Simulation summary

formula; symmetry; functional; result; observed
TaNi6Al; #194; r²SCAN+rVV10; "density 10.20 g/cm³; energy above competing phases 57 meV/atom; cohesive energy 5.55 eV/atom; states at Fermi level 0.15 per eV per atom"; -
PtO2; P63mc; optB86b-vdW; "density 10.49 g/cm³; energy above competing phases 49 meV/atom"; PtO2 (P-3m1): density 10.2 g/cm³
LiCu2Si; #225; r²SCAN; "density 5.81 g/cm³; energy above competing phases 10 meV/atom; cohesive energy 3.72 eV/atom; states at Fermi level 0.22 per eV per atom"; -
Sc2Pt2Pb; P4/mbm; r²SCAN; "density 11.69 g/cm³; energy above competing phases -21 meV/atom; cohesive energy 5.51 eV/atom; states at Fermi level 0.45 per eV per atom"; -
ThSe2; #225; r²SCAN+rVV10; "density 7.68 g/cm³; cohesive energy 5.92 eV/atom"; ThSe2 (PbCl2 type, Pnma): density 8.5 g/cm³ (X-ray density, X-ray diffraction)
V2O3(OH); #11; r²SCAN+U; "density 4.32 g/cm³; energy above competing phases 26 meV/atom"; -
MoFeBe; #63; r²SCAN; "density 7.74 g/cm³; energy above competing phases 102 meV/atom; cohesive energy 4.76 eV/atom; states at Fermi level 0.53 per eV per atom"; -
Ho2CoPa4O14; #5; r²SCAN+U; "density 9.67 g/cm³; energy above competing phases 5 meV/atom"; -